First-principles data

[r2SCAN-D4//ωB97X-D3(BJ)] electron-induced cleavage of a free Ni(CO)₂(PF₃) molecule into neutral Ni(CO)(PF₃), the CO⁺ fragment ion and 2 outgoing electrons (remark: not checked against measurements): 0 K thermochemical limit for the reaction = 15.70 eV
[ωB97M-V//ωB97X-D3(BJ)] the gas-phase dissociative electron attachment e⁻ + Mo(allyl) → Mo⁻ + allyl (remark: not checked against measurements): 0 K thermochemical limit for the reaction = 1.15 eV
[ωB97M-V//ωB97X-D3(BJ)] the gas-phase dissociative ionization e⁻ + TiCp(NMe2) → TiCp⁺ + NMe2 + 2 e⁻ (remark: not checked against measurements): 0 K thermochemical limit for the reaction = 9.08 eV
[CCSD(T)//ωB97X-D3(BJ)] dissociative electron ionisation of an isolated TeF₅ molecule giving neutral TeF₄, F⁺ and 2 outgoing electrons (remark: not checked against measurements): 0 K thermochemical limit for the reaction = 19.05 eV
[r2SCAN-D4//ωB97X-D3(BJ)] the gas-phase dissociative ionization e⁻ + GaMe2(NC4H8) → GaMe2⁺ + NC4H8 + 2 e⁻, ligand: pyrrolidino (remark: not checked against measurements): 0 K thermochemical limit for the reaction = 9.12 eV
[CCSD(T)//ωB97X-D3(BJ)] the gas-phase dissociative ionization e⁻ + Sn(CF3) → Sn⁺ + CF3 + 2 e⁻ (remark: not checked against measurements): 0 K thermochemical limit for the reaction = 9.43 eV
[PBE0-D3(BJ)//ωB97X-D3(BJ)] polar dissociation of an isolated FeH(CO) molecule to Fe(CO)⁺ and H⁻ by electron impact (remark: not checked against measurements): 0 K thermochemical limit for the reaction = 9.18 eV
[r2SCAN-D4//ωB97X-D3(BJ)] the gas-phase dissociative electron attachment e⁻ + BH2Br → BHBr + H⁻ (remark: not checked against measurements): 0 K thermochemical limit for the reaction = 3.53 eV
[B2GP-PLYP-D3(BJ)//ωB97X-D3(BJ)] gas-phase DEA reaction PbOCl + e⁻ → PbO + Cl⁻ (remark: not checked against measurements): 0 K thermochemical limit for the reaction = -1.89 eV
[PBE0-D3(BJ)//ωB97X-D3(BJ)] gas-phase dissociative electron attachment e⁻ + Ir(iPr-amd) → Ir⁻ + iPr-amd, iPr-amd: N,N'-diisopropylacetamidinato (remark: not checked against measurements): 0 K thermochemical limit for the reaction = 1.67 eV
[B2GP-PLYP-D3(BJ)//ωB97X-D3(BJ)] the gas-phase dissociative electron attachment e⁻ + BF3(SMe2) → BF2(SMe2)⁻ (as loosely held pieces) + F (remark: not checked against measurements): 0 K thermochemical limit for the reaction = 6.32 eV
[B2GP-PLYP-D3(BJ)//ωB97X-D3(BJ)] gas-phase dissociative ionization e⁻ + Re(OMe) → Re + OCH3⁺ (rearranged) + 2 e⁻ (remark: not checked against measurements): 0 K thermochemical limit for the reaction = 10.05 eV
[PBE0-D3(BJ)//ωB97X-D3(BJ)] dissociative electron ionisation of an isolated SiH(NH₂)₂ molecule giving neutral Si(NH₂)₂, H⁺ and 2 outgoing electrons (remark: not checked against measurements): 0 K thermochemical limit for the reaction = 15.41 eV
[ωB97M-V//ωB97X-D3(BJ)] the gas-phase dissociative electron attachment e⁻ + CClBr2I → CClBrI + Br⁻ (remark: not checked against measurements): 0 K thermochemical limit for the reaction = -1.04 eV
[B2GP-PLYP-D3(BJ)//ωB97X-D3(BJ)] the gas-phase dissociative electron attachment e⁻ + SiEtCl3 → SiCl3⁻ + C2H5 (remark: not checked against measurements): 0 K thermochemical limit for the reaction = 0.96 eV
[r2SCAN-D4//ωB97X-D3(BJ)] the gas-phase dissociative ionization e⁻ + Hf(NH2)2(NMe2) → Hf(NH2)2⁺ + NMe2 + 2 e⁻ (remark: not checked against measurements): 0 K thermochemical limit for the reaction = 9.99 eV